[MACE-MPA-0 (machine-learned potential)] KBiHf2O6 (#12) (remark: without LO-TO splitting): ω_max(Γ) = 731 cm⁻¹
[DFT (PBEsol)] Ba2AlTaO6 (P4/mmm), -2% biaxial strain in the (001) plane (remark: without LO-TO splitting): ω_max(Γ) = 665 cm⁻¹
[DFT (PBEsol)] beta-LiAg (#221) (remark: without LO-TO splitting): ω_max(Γ) = 340 cm⁻¹
[PET-OMAD-S (machine-learned potential)] PbZnTe2 (#115) (remark: without LO-TO splitting): ω_max(Γ) = 158 cm⁻¹
[DFT (PBEsol)] Ba3HfTi2O9 (#123) (remark: without LO-TO splitting): ω_max(Γ) = 704 cm⁻¹
[PET-OMat-S (machine-learned potential)] B4NPAs2 (R3m) (remark: without LO-TO splitting): ω_max(Γ) = 953 cm⁻¹
[r2SCAN+rVV10] PbOS (P4/nmm) (remark: without LO-TO splitting): ω_max(Γ) = 523 cm⁻¹
[DFT (r2SCAN)] ordered HgSe0.5Te0.5 (#160) (remark: without LO-TO splitting): ω_max(Γ) = 159 cm⁻¹
[DFT (LDA)] SnMoS2Se2 (P-6m2), +3% biaxial strain in the (0001) plane, other dimensions held (remark: without LO-TO splitting): ω_max(Γ) = 348 cm⁻¹
[DFT (PBEsol)] ordered PbZr0.5Ti0.5O3 (#123) (remark: without LO-TO splitting): ω_max(Γ) = 792 cm⁻¹
[SevenNet-l3i5 (machine-learned potential)] Cu2ScAlO4 (#164) (remark: without LO-TO splitting): ω_max(Γ) = 747 cm⁻¹
[GFN1-xTB (tight binding)] Sn4SiGe5 (Imm2) (remark: without LO-TO splitting): ω_max(Γ) = 334 cm⁻¹